Calculated properties

With MACE-MPA-0 (machine-learned potential), we obtain for Mo₂W₄Ta₃ [P-3m1] (remark: without LO-TO splitting) a maximum zone-center phonon frequency (no LO-TO splitting) of 213 cm⁻¹.

Calculations on Ga₂Au₃Ba [P6/mmm] with DFT-HSE06 yield a density of states within about 0.4 eV of the Fermi energy of 0.394 states/eV per atom.